r²SCAN run on AlC2ClNb2Sc2 (P-6m2) finished: K0 = 138 GPa